Simulation summary

crystal; space group; system; theory; remark; highest-frequency Γ mode without LO–TO splitting [1/cm]
Ni₂ScGe₂; I4/mmm, tetragonal; -; MACE-MPA-0 (machine-learned potential); without LO-TO splitting; 252
InAl₂Se₃; C2/m, monoclinic; at the lattice parameters of InAl₂Te₃; r2SCAN+D3(BJ); without LO-TO splitting; 379